compound	space group	method	result
PdAu₆Sn intermetallic	P-6m2, hexagonal	r²SCAN	resistivity × MFP, worst axis 16.5 ×10⁻¹⁶ Ω m²
AuV₄C₂As	P-6m2, hexagonal	r²SCAN	resistivity × MFP, worst axis 18.3 ×10⁻¹⁶ Ω m²; spin polarisation of the current -1 %